| compound | system | theory | remark | log₁₀ of the upper-bound high-pressure-limit rate coefficient in s⁻¹ at 200 °C | log₁₀ of the upper-bound high-pressure-limit rate coefficient in s⁻¹ at 300 °C | log₁₀ of the upper-bound high-pressure-limit rate coefficient in s⁻¹ at 400 °C |
|---|---|---|---|---|---|---|
| gas-phase reaction MnCp(C2H4)(CO)2 → MnCp(C2H4)(CO) + CO | - | a collision-limit estimate on r2SCAN-D4//PBE0-D3(BJ) | not checked against measurements | -1.2 | 2.3 | 4.8 |
| the gas-phase reaction Mn2(CO)10 → 2 Mn(CO)5 | - | a collision-limit estimate on PBE0-D3(BJ) | not checked against measurements; the dimer is a loose pair | 3.4 | 6.5 | 8.7 |
| gas-phase reaction YF3 → YF2 + F | - | a collision-limit estimate on ωB97M-V//PBE0-D3(BJ) | not checked against measurements | -54.9 | -42.3 | -33.5 |
| gas-phase reaction In(NEt2) → In + NEt2 | - | a collision-limit estimate on r2SCAN-D4//PBE0-D3(BJ) | not checked against measurements; spin-orbit coupling is treated only roughly | -8.8 | -4.4 | -1.3 |
| the gas-phase reaction CuCp(thf) → CuCp + THF | thf: tetrahydrofuran | a collision-limit estimate on ωB97M-V//PBE0-D3(BJ) | not checked against measurements | 6.8 | 8.8 | 10.2 |
| gas-phase reaction Ta(NEtMe)5 → Ta(NEtMe)4 + NEtMe | - | a collision-limit estimate on r2SCAN-D4//PBE0-D3(BJ) | not checked against measurements | -7.1 | -2.1 | 1.4 |
| gas-phase reaction Sn(MeCp)2 → Sn(MeCp) + MeCp | - | a collision-limit estimate on PBE0-D3(BJ) | not checked against measurements | -7.3 | -2.5 | 1.0 |
| gas-phase reaction Fe(C6H6)(chd) → Fe(chd) + C6H6 | chd: 1,3-cyclohexadiene | a collision-limit estimate on r2SCAN-D4//PBE0-D3(BJ) | not checked against measurements | -8.4 | -3.4 | 0.1 |
| gas-phase reaction FeCpMe(CO)2 → FeMe(CO)2 + Cp | - | a collision-limit estimate on ωB97M-V//PBE0-D3(BJ) | not checked against measurements; unsure, as CCSD(T) disagrees; a ground state's spin is unsure | -14.5 | -8.0 | -3.4 |
| gas-phase reaction TiBr2 → TiBr + Br | - | a collision-limit estimate on ωB97M-V//PBE0-D3(BJ) | not checked against measurements | -29.3 | -21.4 | -15.8 |
| gas-phase reaction GeMe3F → GeMe2F + Me | - | a collision-limit estimate on CCSD(T)//PBE0-D3(BJ) | not checked against measurements | -19.2 | -12.6 | -7.9 |
| gas-phase reaction Sn(tBu)4 → Sn(tBu)3 + tBu | - | a collision-limit estimate on PBE0-D3(BJ) | not checked against measurements | -2.7 | 1.5 | 4.5 |
| gas-phase reaction SnH2I2 → SnHI2 + H | - | a collision-limit estimate on r2SCAN-D4//PBE0-D3(BJ) | not checked against measurements | -12.8 | -7.6 | -3.9 |
| gas-phase reaction Ag(hfac)(N2) → Ag(hfac) + N2 | hfac: hexafluoroacetylacetonato | a collision-limit estimate on r2SCAN-D4//PBE0-D3(BJ) | not checked against measurements | 10.4 | 11.5 | 12.2 |
| the gas-phase reaction VMeCl3 → VCl3 + Me | - | a collision-limit estimate on ωB97M-V//PBE0-D3(BJ) | not checked against measurements; unsure, as CCSD(T) disagrees | 0.0 | 3.1 | 5.2 |
| gas-phase reaction ZnMe(nBu) → ZnMe + nBu | - | a collision-limit estimate on ωB97M-V//PBE0-D3(BJ) | not checked against measurements | -13.1 | -7.6 | -3.7 |